Calculated properties

crystal, symmetry, method, average distance from N to its 6 nearest neighbors [Å], average distance from C to its 6 nearest neighbors [Å]
TaWCN, "Cm, No. 8", PBE, 2.227, 2.225